{"formula": "CuMnO6Sr3", "sg": "C2/c", "case": "temperature: 300, grain: 50, mass of: Cu, mass: 300.0", "xc": "Boltzmann equation in r2SCAN+U, with Cu's mass set to 300", "remark": "without scattering by spins", "b-axis lattice thermal conductivity κl at room temperature from Boltzmann transport theory in r2SCAN+U, with one element assigned a different mass [W m-1 K-1]": 3.00, "c-axis lattice thermal conductivity at room temperature from the Boltzmann transport equation in r2SCAN+U with the atomic mass of one element modified [W m-1 K-1]": 4.49, "r2SCAN+U mean phonon thermal conductivity κph from the Boltzmann transport equation for 50 nm grains at room temperature with the mass of one atomic species altered [W m-1 K-1]": 2.16}
{"formula": "Al2SiS", "sg": "I-42d", "xc": "MPB, on r2SCAN with the gap of HSE06", "minimum pitch between two waveguides at 1550 nm [nm]": 1237}
{"formula": "Ge3PrRh", "sg": "I4mm", "xc": "r²SCAN", "calculated density [g/cm3]": 7.82, "energy relative to the most stable decomposition products [meV per atom]": -19, "DOS(EF) [per eV per atom]": 0.29}
{"formula": "GaLuO4Zn", "sg": "P2/m", "xc": "r2SCANh", "optical dielectric constant": 3.72, "min. optical phonon freq. (Γ point) [cm⁻¹]": 59, "highest zone-centre phonon wavenumber with the longitudinal-optical (LO) correction [cm⁻¹]": 679}